Calculations on α-quartz SiO2 (P3221) with LAK yield an energy difference ΔE with respect to the P6422 phase of -11.58 meV/atom.
Calculations on anatase TiO$_2$ with GFN1-xTB (tight binding) yield an energy difference ΔE with respect to the P6422 phase of -50.66 meV/atom.